TaGaNaN3 [P6_3mc, No. 186] | r²SCAN | magnetization M 0.00 Bohr magnetons per atom
GaCaF5 [C2/c, No. 15] | r2SCAN+rVV10 | magnetization M 0.00 Bohr magnetons per atom
ReW3C4 [Pmm2, No. 25] | r²SCAN | magnetization M 0.00 Bohr magnetons per atom
Pd3S8 [R-3, No. 148] | r2SCAN+rVV10 | magnetization M 0.00 Bohr magnetons per atom
MoLi4O5 [C2/c, No. 15] | r2SCAN+U | magnetization M 0.00 Bohr magnetons per atom
Cr3C2 [Fddd] | r²SCAN | magnetization M 0.00 Bohr magnetons per atom
Rh6YEuB4 [Pmmm, No. 47] | r²SCAN (remark: the magnetic order is undecided) | magnetization M 0.00 Bohr magnetons per atom
Hf2N2Te [P2_1/m, No. 11] | r2SCAN+rVV10 | magnetization M 0.00 Bohr magnetons per atom
Zr2Ir4ZnAl [I4/mmm] | r²SCAN | magnetization M 0.00 Bohr magnetons per atom
BaSrCrTaO6 [F-43m] | r2SCAN+rVV10 | magnetization M 0.00 Bohr magnetons per atom
Sc2LaO4 [Cmcm, No. 63] | r²SCAN | magnetization M 0.00 Bohr magnetons per atom
Mg9BaRb17OF35 [I4mm, No. 107] | r2SCAN+rVV10 | magnetization M 0.00 Bohr magnetons per atom
santarosaite (CuB2O4) | r2SCAN+U (remark: the magnetic order is undecided) | magnetization M 0.10 Bohr magnetons per atom
AlPd7Ca2 [P4/mmm, No. 123] | r²SCAN | magnetization M 0.00 Bohr magnetons per atom
Hf2Zr5InC6Bi [P3m1, No. 156] | r²SCAN | magnetization M 0.00 Bohr magnetons per atom
Nb2MoB6 [P6/mmm] | r²SCAN (remark: the magnetic order is undecided) | magnetization M 0.00 Bohr magnetons per atom
YK4Sb3Te8 [P4_332, No. 212] | r2SCAN+rVV10 | magnetization M 0.00 Bohr magnetons per atom
Hg3Ge23 [Pm-3n, No. 223] | r²SCAN | magnetization M 0.00 Bohr magnetons per atom
Sc13NbGe7Se7 [R3] | HSE | magnetization M 0.00 Bohr magnetons per atom
KNbO3 [C2/c] | GGA-PBEsol | magnetization M 0.00 Bohr magnetons per atom
ZnHf4N2 [Cmcm, No. 63] | r²SCAN | magnetization M 0.00 Bohr magnetons per atom
Cs2Pt3In4Sb [R-3m] | r2SCAN+rVV10 | magnetization M 0.00 Bohr magnetons per atom
MoW3Se8 [P-6m2, No. 187] | r2SCAN+rVV10 | magnetization M 0.00 Bohr magnetons per atom
Pt7Ge [Fm-3m, No. 225] | r²SCAN | magnetization M 0.00 Bohr magnetons per atom
ilmenite-type CdGeO3 | HSE | magnetization M 0.00 Bohr magnetons per atom
Bi2NiSr5 [Pbam, No. 55] | r2SCAN+rVV10 | magnetization M 0.00 Bohr magnetons per atom
Y2HfMo2Ge4 [P21/c] | r²SCAN | magnetization M 0.00 Bohr magnetons per atom
L12 Pt3Ge | r²SCAN | magnetization M 0.00 Bohr magnetons per atom
Ba2ZnWO6 [Fm-3m] | r²SCAN | magnetization M 0.00 Bohr magnetons per atom
Ni6Ag3Cd2In13 [P3m1] | r²SCAN | magnetization M 0.00 Bohr magnetons per atom
MnCoMgGeO6 [R3, No. 146] | HSE | magnetization M 0.00 Bohr magnetons per atom
Zr2Si2Te4Se3 [P-1, No. 2] | r2SCAN+rVV10 | magnetization M 0.00 Bohr magnetons per atom